DFT results

## 2H-MoTe2 (P63/mmc) with Ru on 4.17% of the Mo sites (5.4×10²⁰ cm⁻³), bulk layered crystal, periodic array of neutral dopants, at the undoped r2SCAN+rVV10 lattice, site symmetry mm2
r²SCAN+rVV10 results
remark: not checked against measurements; another form is close in energy, and other methods may prefer it
mean radius R1 of the first coordination shell of Ru: 2.668 angstrom
shortest bond length around Ru: 2.590 angstrom
longest bond length around Ru: 2.707 angstrom
magnitude of the Ru off-centring from the lattice site: 0.33 angstrom
average nearest-neighbor distance of the replaced atom in the undoped crystal: 2.722 angstrom
average linear lattice strain if the cell were allowed to relax: 0.027 %